DFT results

formula, case, theory, remark, E_f [eV/atom]
CrTa3Te8, two-dimensional structure, DFT (LDA), not the ground state, -0.21